Computed values

Compound & System & Method & Remark & ¹¹⁵In nuclear quadrupole coupling constant (C_Q) [MHz] & Asymmetry η$_{Q}$ of the quadrupole coupling tensor \\
\hline
InGaZnO$_{4}$ in the amorphous state & In atom (bonded to 5 O; 3.17 Å from the defect) at interstitial H (charge -1; as H on metal; nearest metals Zn at 1.7 Å, Zn at 1.8 Å, In at 2.2 Å, Zn at 2.5 Å and In at 3.2 Å) & r²SCAN & such values missed their lab check, which had only other elements; a learned potential made the glass; usually not the lowest form at this charge & -169 & 0.73 \\